Calculated properties

Calculations on Ga3BN4 (P63mc) with PBEsol+D3(BJ) (remark: doubtful: it includes the strain energy of another functional's geometry) yield a GaN–BN mixing energy (P63mc endmembers as reference) of 142.7 meV per atom.